According to r2SCAN+rVV10, wurtzite BeO with Zn on 50% of the cation sites (stress-free, one quasi-random Be24Zn24O48 cell) has a mean BEC of Be perpendicular to c of 1.90 e, a Z*33(Be), mean, with axis 3 along c of 1.95 e, a mean BEC of Zn perpendicular to c of 1.99 e, a Z*33(Zn), mean, with axis 3 along c of 2.08 e, a mean BEC of O perpendicular to c of -1.94 e and a Z*33(O), mean, with axis 3 along c of -2.02 e.

According to scalar-relativistic r2SCAN, the Si + Se system (two neutral atoms in free space) (lowest electronic state found, positive if the Se end is positive) has a dipole moment μ at an interatomic distance of 1.8 Å of -0.30 D and a dipole moment μ at an interatomic distance of 2 Å of -1.01 D.

At the r2SCAN+rVV10 level, an inhibitor layer of butanal (bound by butanal → C4H7O* + ½ H2) on clean Ru(0001) (1.57 nm² cell) (remark: this method missed its lab check on layers' densities and losses) shows a differential reaction energy per molecule between coverages of 0 and 0.6 nm⁻² of -1.62 eV, a differential reaction energy per molecule between coverages of 0.6 and 1.3 nm⁻² of -1.58 eV, a differential reaction energy per molecule between coverages of 1.3 and 1.9 nm⁻² of -1.64 eV, a differential reaction energy per molecule between coverages of 1.9 and 2.5 nm⁻² of -1.56 eV, a differential reaction energy per molecule between coverages of 2.5 and 3.2 nm⁻² of -1.10 eV and a differential reaction energy per molecule between coverages of 3.2 and 3.8 nm⁻² of -1.18 eV.

At the DFT (r2SCAN) level, B incorporated on the C sublattice paired with O at an interstitial site in 4H-silicon carbide (in its lowest form at each charge) (remark: not checked against measurements) shows a relaxation volume of the defect with charge +1, electron chemical potential at the VBM of 12.5 Å^3, a trace of the relaxation volume tensor for q = +1, EF at the CBM of 12.8 Å^3, a dΔE_f/dε for (001) in-plane biaxial strain (positive in tension), q = +1, εF = 0 at the VBM of -414 meV/%, a minimum ∂E_form/∂ε over orientations, uniaxial tension along [100] with lateral relaxation, charge state +1, Fermi level at Ev of -187 meV/% and a max. dE_f/dε over orientations (uniaxial stress ∥ [100], tensile ε > 0, q = +1, EF = E_VBM) of -123 meV/%.

According to LDA on r2SCAN+rVV10 geometries, an isolated slab of 4 cation layers cleaved from bulk rutile SnO2 (P42/mnm) along the (110) plane (2×1 cell, with 2 HCl taken up on each face per 43 Å² cell) (remark: not checked against measurements; sensitive to the arrangement of H) has an absolute vacuum-level difference between the two surfaces of 0.00 eV.

At the r2SCAN+rVV10 level, one HF molecule on free-standing monolayer 1H-MoS2 with one S vacancy in the upper face (in its physisorption well on the upper side) shows a largest sheet-atom displacement of 0.01 Å and a total magnetic moment of 0.00 Bohr magnetons.

At the r2SCAN+rVV10 level, a single Si adatom on bare CoSi2(111), ending in a Si-Co-Si trilayer shows a nearest-neighbour distance to Co at the saddle point for the most facile hop of 2.24 Å, an adatom height at the transition state of the easiest hop, relative to the clean surface's outermost atom of 1.46 Å, a Bader charge at the transition state for the most favourable hop of 0.31 e and a Hirshfeld spin moment (absolute value) of the diffusing adatom at the top of the lowest hopping barrier of 0.00 Bohr magnetons.

At the r2SCAN with semicore states level, an O atom (bonded to 1 In and 2 Zn at 1.90 to 2.09 Å) in amorphous In-Ga-Zn oxide (In:Ga:Zn = 2:2:1) (defect-free, quenched sample 7) (remark: such values missed their lab check; a learned potential made the glass) shows a nuclear quadrupole coupling constant C_Q of ¹⁷O of 5.22 MHz.